With LDA, we obtain for the NbN/(AlN)_10/GaN heterostructure (ε = +0%, In position: channel plane 4) (remark: planes in order from the GaN) a sheet carrier density of 31.9 10¹²/cm², an averaged barrier height φ$_{avg}$ of 1.68 eV, a buckling of the flattest nitride plane of 0.54 Å, a depth of the electron gas of 7.34 Å and a subband spacing of 1.00 eV.

With GGA-PBEsol, we obtain for the anion-first CdS/Ga$_{3}$InAs$_{4}$ interface with Ga–Se pairs and Ga$_{3}$InAs$_{4}$ under +0% strain a magnitude of the barrier strain of 0.983 %.

Calculations on the RhPb (221) surface in Pm$\bar{3}$m with r2SCAN+rVV10 yield a surface energy of 0.7 J m⁻².

Calculations on the (001) surface of CsHf3Te2 in P4/mmm with r2SCAN+rVV10 yield a work function φ of 2.1 eV.

With a fit to the RPA's screening (on r2SCAN's bands), we obtain for K$_{2}$HfO$_{3}$ in Pnma a range-separation parameter μ of 1.35 Å⁻¹.

With r2SCAN meta-GGA, we obtain for Ca$_{2}$SmIr$_{2}$ in C2/m an E$_{form}$ of -0.5 eV per atom.

With r2SCAN meta-GGA, we obtain for the Li$_{2}$Sr$_{3}$Rh$_{7}$ (0001) surface in R$\bar{3}$m a surface energy of 1.0 J m⁻².

Calculations on Ag2WSe4 in I-42m with HSE06 hybrid DFT yield a theoretical band gap of 1.5 eV.

With r2SCAN+rVV10, we obtain for K$_{2}$SiP$_{2}$ in Ibam a net spin moment of 0.0 μB/atom.

Calculations on Sc$_{3}$Cu$_{4}$Si$_{4}$ in Immm with r2SCAN meta-GGA yield a calculated density of 5.08 g cm⁻³, an E$_{compound}$ − E$_{competing}$ phases of -33 meV atom⁻¹, a cohesion energy of 4.86 eV per atom and a density of states at the Fermi energy of 0.20 per eV per atom.

Calculations on CsKS3 in Cmc21 with r2SCAN+rVV10 yield a volume per atom of 30 Å³ per atom.

Calculations on Zr Σ7(21$\bar{3}$0) grain boundary with Au and Cu solutes with PBE yield an E$_{GB}$ of -0.168 J m⁻², an energy of segregation of -0.975 eV per solute and a GB expansion δz of 0.672 Å.